Cu$_2$CdSiS$_2$Se$_2$ (Fmm2), Cl$_{\mathrm{Se}}$, 1 in every 8 substituted by PET-OMat-S+D3(BJ) (machine-learned potential) => energy of substitution 0.33 eV
Ag$_6$GeSO$_8$ (I4$_1$/amd) by r²SCAN0 => calculated E$_{gap}$ (HOMO-LUMO) 1.729 eV
Ir2PdNi (R-3m), (11-20) surface, 5.4 Å film by vdW-DF-cx => electronic DOS in a window of about ±0.2 eV centered on the Fermi energy 1.814 states/eV per atom
Ga$_2$Al$_3$N$_3$P$_2$ (R3m), Ge$_{\mathrm{P}}$ (next to 1 Al and 3 Ga), 1 in every 8 substituted by MS-PBEl (remark: doubtful: it includes the strain energy of another functional's geometry) => energy of substitution 1.51 eV
WPt$_2$Ni$_2$ (C2/m) by HSE06 hybrid DFT => electronic DOS in a window of about ±0.4 eV centered on the Fermi energy 0.510 states/eV per atom
HfTiBi (Pnma) by GGA-PBEsol (remark: without LO-TO splitting) => highest phonon wavenumber at q = 0 (without LO–TO splitting) 285 cm-1
Ta$_{10}$IrPd (P$\bar{1}$) by r2SCAN meta-GGA => cell volume per atom 17.3 A^3/atom
InNiO$_3$ (001) surface (Pnma), slab thickness = 10.2 Å by PET-OMat-S (machine-learned potential) => γ$_{surf}$ 1.21 J/m^2
Au4In3Sb (I4/mmm), neutral Au vacancy (next to 5 In and 1 Sb), 32-atom cell by OFR2 (remark: doubtful) => electronic DOS in a window of about ±0.4 eV centered on the Fermi energy 0.352 states/eV per atom
K$_2$TeCl$_4$I$_2$ (I4/mmm) by r2SCAN meta-GGA => cell volume per atom 34.5 A^3/atom
Cl6IrLi2 (R-3) by r2SCAN meta-GGA => electronic DOS in a window of about ±0.2 eV centered on the Fermi energy 0.468 states/eV per atom, spin polarization P close to the Fermi level -83.99 %, highest spin moment of any atom 0.559 μ_B
Sr$_2$Pd$_4$InGa (C2/c) by r2SCAN meta-GGA => electronic DOS in a window of about ±0.4 eV centered on the Fermi energy 0.349 states/eV per atom, energy of mixing ΔE$_{mix}$ (reference states: SrPd$_2$In and SrPd$_2$Ga, both in space group Pmmn) 2.093 meV atom⁻¹
Ba$_2$Au$_5$Ga, film, in (100) orientation,, thickness ≈ 10 Å, indices referred to the ordered cell by r2SCAN meta-GGA => WF 3.87 eV
BaFe2Si2 (I4/mmm), (101) surface, 3.8 Å film by DFT-LDA => magnetic moment per atom 0.72 Bohr magnetons per atom
Mg$_2$Pd$_4$Sn$_3$ (C2/m) by SCAN+rVV10 (remark: doubtful: it includes the strain energy of another functional's geometry) => heat of formation -0.64 eV atom⁻¹
Nb3Au2 (I4/mmm), Co substituting for Au, 10% Co by r2SCAN meta-GGA => electronic DOS in a window of about ±0.4 eV centered on the Fermi energy 0.690 states/eV per atom
beta-Y2Si2O7 (C2/m), Ru substituting for Si, 1 in 6 by MS1 (remark: doubtful: it includes the strain energy of another functional's geometry) => energy of substitution 7.69 eV
KSrBi (10$\bar{1}$0) surface (P6$_3$/mmc), slab thickness = 10.2 Å by MACE-MPA-0 (machine-learned potential) => γ$_{surf}$ 0.63 J/m^2
Sc$_4$PtCu$_2$Al (11$\bar{2}$0) surface (R$\bar{3}$m), slab thickness = 11.5 Å by HISS => calculated band gap 0.00 eV
Ba2TaS2Se2 (I4/mmm), neutral S-on-Se antisite, 35-atom cell, from the pure elements by HSE06 hybrid DFT (remark: doubtful: it includes the strain energy of another functional's geometry) => ΔE$_f$ -0.09 eV
La$_2$MoO$_6$ (I4$_1$/acd), W$_{\mathrm{Mo}}$, 1 in every 4 substituted by HSE06 hybrid DFT => energy of substitution -0.69 eV
BaSrPbV$_2$O$_8$ (R3m) by r2SCAN meta-GGA => heat of formation -2.80 eV atom⁻¹
Y$_2$Sc$_2$Ge$_2$N (I4/mmm) by r²SCAN+SOC (remark: doubtful: it includes the strain energy of another functional's geometry) => heat of formation -1.36 eV atom⁻¹
Sn$_3$Ge$_7$Si$_2$ (P3m1), neutral Ge$_{\mathrm{Sn}}$ (next to 1 Si and 3 Sn), 36-atom supercell, referenced to the pure elements by vdW-DF-cx (remark: doubtful: it includes the strain energy of another functional's geometry) => ΔE$_f$ -0.45 eV